Computed values

compound, symmetry, method, arithmetic mean of the Voigt and Reuss shear moduli [GPa], polycrystalline Young's modulus (Hill) [GPa], ΔH_mix relative to Ca2SCl2 (R-3m) and Sr2SCl2 (R-3m) [meV atom⁻¹], polycrystalline Poisson's ratio ν (Hill average)
Sr3CaS2Cl4, Pm, r²SCAN+D3(BJ), 12.40, 31.42, 6.740, 0.267